Computed values

NbAlO4 (#13), (001) face, 4.9 Å film / PBEsol / electron affinity χ 4.33 eV
SnNi2LaP (#129), (100) face, 6.4 Å film / HSE06 / computed E_gap 0.00 eV
PdBaP (#109) / MACE-MPA-0 (machine-learned potential) / lowest optical-branch frequency at the BZ center (negative for an imaginary mode) 67.70 cm^-1
Ru8Si9Ge3 (C2) / PBEsol (remark: doubtful: this method may have relaxed the cell to another structure than the given one) / electron band mass 1.68 mₑ
MgBaF4 (#36), (010) face, 7.3 Å film / HSE06 / mean nearest-neighbour distance 2.075 angstrom / slab thickness d between the centres of the outermost atoms 5.521 angstrom / minimum interatomic distance 1.924 angstrom
Al2NbZr3C2 (#156), (11-20) face, 6.5 Å film / HSE06 / density of states within about 0.2 eV of the Fermi energy 0.416 states/eV per atom
CdCsBr3 (#194), neutral vacancy on the cadmium sublattice, 30-atom cell, from the pure elements / r2SCAN+D3(BJ) (remark: doubtful: it includes the strain energy of another functional's geometry) / formation energy 4.95 eV
Ti3C2Si MAX phase, gallium-on-silicon substitution, 1 in 8 / PBEsol / density of states within about 0.4 eV of the Fermi energy 0.293 states/eV per atom
Al2InYN4 (#82), neutral vacancy on the aluminum sublattice (site 1 of 2), 40-atom cell / r2SCAN / total spin moment ms of the cell 3 μB / maximum spin magnetic moment on a single atom 0.519 μB
AgNiSc2 (#123), neutral vacancy on the scandium sublattice, 32-atom cell / BEEF-vdW / density of states within about 0.4 eV of the Fermi energy 0.776 states/eV per atom
Ti3Cs4S14 (#15), niobium-on-titanium substitution (8-fold site), 1 in 6 / r2SCAN / unit-cell parameter a 21.64 angstrom / lattice parameter b 8.542 angstrom / length of lattice vector c 13.98 angstrom / mean dopant-site bond length (CN = 8) 2.566 angstrom / change in cell volume per atom 0.258 %
TiCs2F6 (#225), (110) face, 6.4 Å film / HSE06 / electron affinity χ 2.23 eV
PtSn3S8 (#10), ultrathin sheet, 2 layers / HSE06+D3 / electron affinity χ 4.48 eV
Hf6NiGa2 (P-62m) / r2SCAN / density of states within about 0.4 eV of the Fermi energy 0.896 states/eV per atom
V2MoSi (P42/mmc) / HSE06 / density of states within about 0.4 eV of the Fermi energy 0.456 states/eV per atom / Voigt–Reuss–Hill shear modulus 129.9 GPa / Young's modulus (Voigt–Reuss–Hill average) 329.7 GPa / c11 453.4 GPa / c12 130.8 GPa / c13 132.3 GPa
GaPdRuHf (#119), neutral vacancy on the gallium sublattice, 32-atom cell / r2SCAN / avg. 1NN radial relaxation around the defect (+ outward, − inward) -0.026 angstrom / maximum host-atom displacement 0.161 angstrom
ZnRh5W4 (#123), (101) face, 5.4 Å film / AM05 / density of states within about 0.2 eV of the Fermi energy 0.939 states/eV per atom
V2O3 (#12), (100) face, 9.9 Å film / r2SCAN / density of states within about 0.2 eV of the Fermi energy 0.488 states/eV per atom
Bi2MnMgS4Cl2 (#12), neutral interstitial hydrogen atom, 30-atom cell, from the pure elements / PBEsol (remark: not the ground state) / formation energy 1.06 eV
NiCo3TaZr (#160) / EAM (force field) / cell volume per atom 13.3 Å^3/atom
Fe5Co3Pt2 (P4/mmm), (110) surface, 7.7 Å film / PBEsol / electron work function 5.03 eV
SrMgPd, (100) film, about 8 Å thick / PBEsol / electron work function 3.66 eV
ordered InP0.2As0.8 (#44), (010) face, 10.7 Å film / mBEEF (remark: doubtful: it includes the strain energy of another functional's geometry) / E_surf 0.54 J m-2
Ru3Nb2Y (#123) / optB88-vdW / density of states within about 0.4 eV of the Fermi energy 0.846 states/eV per atom